First-principles data

- interstitial O atom in the vicinity of the a-Al2O3/a-InGaZnO4 interface, 1.5 Å into the amorphous InGaZnO4 from interface 2, bonded to 1 In + 2 O at charge +2, bonded to 1 Al + 1 Ga + 1 In + 1 Zn at charge -2: r2SCAN (remark: one site in one model; includes a wider rearrangement of the stack; not converged with the cell's size; its depth differs with its charge; the same calculation in HSE06 missed its lab check) U_eff (q = -1) -0.29 eV
- Cl-precovered Mo(321) (7.2 Cl per nm²) with adsorbed MoO2Cl2, 1.11 nm² cell: rev-vdW-DF2 (remark: this method missed its lab check on clean surfaces; the layer rearranges into a higher form than its reference, and a lower one may exist) binding energy to the surface (negative if bound) -3.41 eV
- the aqueous cleavage of the In-N bond of In(OH)2(H2O)-NHIn(OH)2(H2O) (a cluster model of InN) by OH⁻, 3 further explicit waters, etchant at 1 mol/L, hydrolysis: ωB97M-V/C-PCM//B3LYP-D4 (remark: this method missed its lab check; includes the metal's uptake of water; the metal may hold too few waters; forms with a further bridge, which can be much lower, were left out) relative Gibbs energy of the pre-reactive complex (25 °C, separated reactants as zero) -82.8 kJ/mol, G_rel(TS) referenced to separated reactants, In-N bond cleavage plus H transfer, 25 °C -25.0 kJ/mol, relative free energy of the product complex (PC) at 25 °C, with the sum of the isolated reactants set to zero -89.9 kJ/mol
- hafnon (hafnium silicate), La incorporated on the Hf sublattice, net spin 1 μB at charge 0 and 0 μB at charge -1: DD-r2SCAN ΔQ in the one-dimensional configuration coordinate diagram (0/-1) 3.82 amu^½ Å, maximum atomic displacement between charge states 0 and -1 0.41 angstrom
- m-zirconia, La incorporated on the Zr sublattice, charge +2, spin 3/2, about C1 symmetry, nucleus: O with 1 O at 2.10 Å and 4 Zr at 2.22 to 2.45 Å, 8.09 Å from the atom with the most spin: PBEsol on HSE06 geometries (remark: a lower, rearranged state exists) ¹⁷O Fermi contact term -17.0 MHz, electron–nuclear dipolar coupling constant T for ¹⁷O (A∥ = A_iso + 2T) -20.4 MHz, ¹⁷O quadrupolar coupling constant C_Q -5.79 MHz, local spin population from Voronoi analysis 0.394 electrons
- bixbyite In2O3(111) ALD starting surface with 3.4 bridging hydroxyls (OH) per nm², reaction O-Sn(tBu)(NMe2)2* + H2O → O-Sn(tBu)(NMe2)(OH)* + HNMe2 (co-reactant's ligand exchange; following O-H* + Sn(tBu)(NMe2)3 → O-Sn(tBu)(NMe2)2* + HNMe2; the grafted Sn is bonded to one O of the surface), 1.78 nm² cell: transition-state theory on ωB97M-V//r2SCAN+rVV10 (remark: r2SCAN+rVV10 missed its lab check on barriers; a higher saddle may lie on the way) common logarithm of the rate constant in s⁻¹ for the adsorbed reactant to cross the barrier at 300 °C 2.1, common logarithm of the rate constant in s⁻¹ for the adsorbed reactant to cross the barrier at 400 °C 3.6
- (101) face of alpha-cristobalite SiO2 carrying 4.9 hydroxyls per square nanometre as single silanols, Sb atom (in C2H6O2Sb; bonded to 2 O, and to O of the surface) of the adsorbed product of the step O-Sb(OEt)2* + H2O → O-Sb(OH)(OEt)* + EtOH (earlier: Sb(OEt)3 binds at O-H and loses OEt as EtOH), coverage 0.61 per nm²: r2SCAN on r2SCAN+rVV10 geometries (remark: the product may have lower forms; less sure, as electrons probably drifted into a level that the hole pulls down) final-state Bader charge of Sb, including the core-hole charge 2.37 e, Bader electrons gained by the adsorbate upon core-hole creation (overestimates the charge transfer) 0.23
- PtAl2 in Fm-3m, fluorite-type structure, in shear on (001) along [100], other stresses relaxed: r2SCAN (remark: past the first instability in r2SCAN) d(Al–Al) (most elongated Al–Al bond, shear strain γ = 8.8%) 3.192 angstrom